Calculated properties

[HSE06 hybrid DFT] MgTiN2 (R-3m), (11-20) slab, film 7.5 angstroms in thickness: surface energy = 2.73 J/m2
[r2SCAN meta-GGA] strontium zinc oxide (Pnma), (100) slab, film 8.7 angstroms in thickness (remark: doubtful: the cells may differ in a second way, such as a distortion that only some of them made, so their differences needn't come from the stated change): surface energy = 1.18 J/m2
[r²SCAN+rVV10] NiPtO3 (R-3), (11-20) slab, film 10.3 angstroms in thickness (remark: not the ground state; doubtful: it includes the strain energy of another functional's geometry): surface energy = 2.13 J/m2
[LAK] Al2BAs3 (Imm2), (010) slab, film 17.1 angstroms in thickness (remark: doubtful: it includes the strain energy of another functional's geometry): surface energy = 1.12 J/m2
[HISS] BaAu4As2 (C2/m), (100) surface, 12.0 Å film (remark: doubtful: it includes the strain energy of another functional's geometry): surface energy = 0.53 J/m2
[DFT-LDA] Fe4Ni (R-3m), (10-11) slab, film 4.2 angstroms in thickness (remark: doubtful: it includes the strain energy of another functional's geometry): surface energy = 2.99 J/m2
[vdW-DF3-opt1] Y3CuAl5 (P-62m), (10-10) slab, film 6.0 angstroms in thickness (remark: doubtful: it includes the strain energy of another functional's geometry): surface energy = 1.53 J/m2
[r2SCAN meta-GGA] BaGa (I4/mmm), (100) slab, film 14.6 angstroms in thickness: surface energy = 0.68 J/m2
[PET-OMat-S (machine-learned potential)] FePd6Zn5 (C2/m), (100) slab, film 6.5 angstroms in thickness: surface energy = 1.06 J/m2
[DFT (PBEsol)] ZrPtSi (P-62m), (10-10) slab, film 3.8 angstroms in thickness: surface energy = 2.30 J/m2
[HSE06 hybrid DFT] YbCdSn (P-62m), (10-10) surface, 12.9 Å film (remark: doubtful: it includes the strain energy of another functional's geometry): surface energy = 0.93 J/m2
[WC] CoMoP2 (P63/mmc), (10-10) slab, film 14.2 angstroms in thickness (remark: doubtful: it includes the strain energy of another functional's geometry): surface energy = 2.27 J/m2
[DFT (PBEsol)] BaLa5Sb6 (C2/m), (010) surface, 20.8 Å film (remark: doubtful: the cells may differ in a second way, such as a distortion that only some of them made, so their differences needn't come from the stated change): surface energy = 0.93 J/m2
[HISS] La2Pt3NiIn2 (P3m1), (11-20) surface, 9.1 Å film (remark: doubtful: it includes the strain energy of another functional's geometry): surface energy = 1.23 J/m2
[HSE06 hybrid DFT] Bi3Te2Se2 (C2/m), (001) slab, film 14.8 angstroms in thickness (remark: doubtful: it includes the strain energy of another functional's geometry): surface energy = 0.13 J/m2
[DFT-LDA] ordered Cd0.25Zn0.75Se0.5Te0.5 (P3m1), (11-20) slab, film 8.4 angstroms in thickness (remark: doubtful: it includes the strain energy of another functional's geometry): surface energy = 0.28 J/m2
[r2SCAN meta-GGA] RhPd5 (P4/mmm), (101) slab, film 5.3 angstroms in thickness: surface energy = 1.88 J/m2
[r2SCAN meta-GGA] Cs5AuAs2 (R-3m), (11-20) slab, film 6.1 angstroms in thickness: surface energy = 0.19 J/m2
[vdW-DF2] MnRhSb (F-43m), (110) surface, 10.6 Å film (remark: doubtful: it includes the strain energy of another functional's geometry): surface energy = 0.93 J/m2
[PET-OMat-S (machine-learned potential)] CrCo5Ga4 (P4/mmm), (110) slab, film 6.0 angstroms in thickness: surface energy = 1.56 J/m2
[WC] Y3PSb2 (I4/mmm), (100) slab, film 10.5 angstroms in thickness (remark: doubtful: it includes the strain energy of another functional's geometry): surface energy = 1.25 J/m2
[HSE06 hybrid DFT] SrTeF6 (C2/m), (100) slab, film 8.9 angstroms in thickness: surface energy = 0.09 J/m2
[Stillinger-Weber (force field)] CdHgZnSe3 (Cm), (010) surface, 10.5 Å film: surface energy = 0.73 J/m2
[r2SCAN meta-GGA] barytocalcite Ba0.5Ca0.5CO3, (010) slab, film 7.8 angstroms in thickness: surface energy = 0.84 J/m2
[HISS] Fe3Al2 (Fdd2), (100) slab, film 8.6 angstroms in thickness (remark: doubtful: it includes the strain energy of another functional's geometry): surface energy = 1.70 J/m2
[SevenNet-l3i5 (machine-learned potential)] CeRu2P2 (I4/mmm), (100) slab, film 4.0 angstroms in thickness: surface energy = 1.20 J/m2
[DFT-LDA] Nb4Rh (R-3m), (10-11) slab, film 11.4 angstroms in thickness (remark: doubtful: it includes the strain energy of another functional's geometry): surface energy = 2.93 J/m2
[DFT (PBEsol)] LaIrRhSb2 (P4/nmm), (100) slab, film 6.8 angstroms in thickness: surface energy = 1.14 J/m2
[PET-OMat-S (machine-learned potential)] La3Mn2N5 (Immm), (100) slab, film 3.6 angstroms in thickness (remark: not the ground state): surface energy = 0.82 J/m2
[DFT (PBEsol)] SrCaNF (R3m), (11-20) surface, 9.0 Å film: surface energy = 1.07 J/m2
[vdW-DF3-opt2] TiNbSb (I4mm), (100) surface, 7.0 Å film (remark: doubtful: it includes the strain energy of another functional's geometry): surface energy = 1.97 J/m2
[DFT (PBEsol)] MgHgZnS3 (Imm2), (010) surface, 4.0 Å film: surface energy = 0.37 J/m2